Calculated properties

AgMnZrS4 (Imma) was studied in r2SCAN, where its mean spins with what they induce (Mn) equals 3.93 μB.
Within r2SCAN+U, Eu2Re6S11 (R-3c) is found to have a mean spins with what they induce (Eu) of 6.98 μB.
tetragonal SnMnF4 (I4_1md) was studied in r2SCAN+U, where its mean spins with what they induce (Mn) equals 5 μB.
cubic AlCr6Si (Pm-3) was studied in r2SCAN (remark: With all its spins parallel, the crystal lies 41 meV per spin above this order in r2SCAN, which is far less than in the model. So its spins don't follow the model, and none of these values can be relied on), where its mean spins with what they induce (Cr) equals 1.82 μB.
hexagonal VNbAg2S4 (P-6m2) was studied in r2SCAN (remark: With all its spins parallel, the crystal lies 66 meV per spin above this order in r2SCAN, which is far less than in the model. So its spins don't follow the model, and none of these values can be relied on), where its mean spins with what they induce (V) equals 0.93 μB.
triclinic FeSr2TeO6 (P-1) was studied in r2SCAN+U, where its mean spins with what they induce (Fe) equals 4 μB.
Within r2SCAN, tetragonal GaSc5Si2 (I4/mcm) is found to have a mean spins with what they induce (Ga) of 0.04 μB.
rhombohedral Mn3GdBa4O12 (R-3m) was studied in r2SCAN, where its mean spins with what they induce (Gd) equals 6.83 μB.
Within r2SCAN+U, V2P3O10 (P21/m) is found to have a mean spins with what they induce (V) of 2.5 μB.
EuPdTl2 (Cmcm) was studied in r2SCAN+U, where its mean spins with what they induce (Eu) equals 7.21 μB.
Within r2SCAN+U+rVV10, trigonal AcMnKCl6 (P-31c) is found to have a mean spins with what they induce (Mn) of 5 μB.
monoclinic SrGeRuO5 (C2/c) was studied in r2SCAN, where its mean spins with what they induce (Ru) equals 1.34 μB.
Within r2SCAN, VPN3 (Amm2) is found to have a mean spins with what they induce (V) of 0.90 μB.
Within r2SCAN, trigonal Ru2RaO6 (P-31m) is found to have a mean spins with what they induce (Ru) of 2.35 μB.
trigonal InFeF6 (P-31c) was studied in r2SCAN+U, where its mean spins with what they induce (Fe) equals 5 μB.
Within r2SCAN+U, cubic IrEuNaH6 (F-43m) is found to have a mean spins with what they induce (Eu) of 7 μB.
tetragonal Al2ZnFeLa (P4/mmm) was studied in r2SCAN, where its mean spins with what they induce (Fe) equals 1.45 μB.
orthorhombic RePr3O7 (Cmcm) was studied in r2SCAN, where its mean spins with what they induce (Re) equals 1.75 μB.
orthorhombic ZnNbTi (Fmm2) was studied in r2SCAN, where its mean spins with what they induce (Ti) equals 0.63 μB.
rhombohedral FeZn4Se5 (R3m) was studied in r2SCAN, where its mean spins with what they induce (Fe) equals 3.81 μB.
Within r2SCAN, cubic NiNaH3 (Pm-3m) (remark: With all its spins parallel, the crystal lies 53 meV per spin above this order in r2SCAN, which is far less than in the model. So its spins don't follow the model, and none of these values can be relied on) is found to have a mean spins with what they induce (Ni) of 0.88 μB.
monoclinic Ni2K2TeO6 (C2/m) was studied in r2SCAN+U, where its mean spins with what they induce (Ni) equals 2 μB.
Within r2SCAN, Mn2ZrNbO8 (Cmmm) is found to have a mean spins with what they induce (Mn) of 3.39 μB.
triclinic W2FeYO8 (P-1) was studied in r2SCAN, where its mean spins with what they induce (Fe) equals 3.78 μB.